Calculated properties

r2SCAN on HSE06 geometries gives B on Mg's site next to a vacancy of O in MgO in Fm-3m (charge 0, spin 1/2, about Cs symmetry) a total spin population on the B atoms of 0.49 electrons, a total spin population on the Mg atoms of 0.28 electrons and a total spin population on the O atoms of 0.23 electrons.

HSE06 hybrid DFT gives Fe on B's site in BN in F-43m (charge 0, spin 5/2, about Td symmetry) a total spin population on the B atoms of 0.16 electrons, a total spin population on the Fe atoms of 3.94 electrons and a total spin population on the N atoms of 0.90 electrons.